[DFT-PBEsol] C3 Ti2 V2 in R-3m: incompressibility = 244 GPa